{"compound": "H-doped Σ7 (321)[-111] symmetric tilt grain boundary of bcc W", "system": "interstitial, 2.66 solute atoms per nm²", "method": "LAK + Landauer transport", "remark": "the same calculation in r2SCAN missed its lab check on pure metals' clean boundaries; may not be converged", "specific resistance added to the clean boundary's [fΩ m²]": -0.050, "specific resistance [fΩ m²]": 1.32, "mean electron reflection probability [%]": 48.9, "Landauer conductance per area [×10¹⁵ S/m²]": 0.3703}
{"compound": "MoO(HCl)(NH2)Cl3 adsorbed on Mo/N-terminated β-Mo2N(001)", "method": "RPBE//rev-vdW-DF2", "remark": "the same calculation in rev-vdW-DF2 missed its lab check; some starts fell apart, so it may be short-lived", "formation energy (against Mo(s), HCl(g), NH3(g), H2O(g) and H2(g)) [eV]": -2.16}
{"compound": "a-In–Ga–Zn–O with cation ratio In:Ga:Zn = 2:3:1", "system": "O atom (of a hydroxyl; neighbours Ga at 1.91 Å (which has 4 O), Ga at 1.98 Å (5 O), In at 2.50 Å (6 O); H at 0.983 Å; 0.98 Å from the defect) at interstitial H (charge +1; as a hydroxyl; nearest metals Ga at 2.4 Å, Ga at 2.5 Å, Ga at 2.8 Å, Ga at 2.8 Å and In at 3.2 Å)", "method": "r²SCAN with half a core hole", "remark": "such values missed their lab check; a learned potential made the glass", "shift of the onset of the O K-edge absorption (relative to the same atom without the defect) [eV]": 2.50, "shift of the centroid of the O K-edge absorption (relative to the same atom without the defect) [eV]": 1.50}
{"compound": "amorphous In-Ga-Zn oxide (In:Ga:Zn = 5:1:3)", "system": "O atom (bonded to 2 In and 3 Zn; to 1 In and 3 Zn without the defect; 3.26 Å from the defect) at interstitial H (charge -1; as H on metal; nearest metals Zn at 1.7 Å, In at 1.9 Å, Zn at 2.6 Å, In at 3.2 Å and In at 3.3 Å)", "method": "HSE06 on r²SCAN geometries", "remark": "such values missed their lab check; a learned potential made the glass; usually not the lowest form at this charge; includes a lasting rearrangement of the glass", "quadrupole coupling C_Q of ¹⁷O [MHz]": 2.07}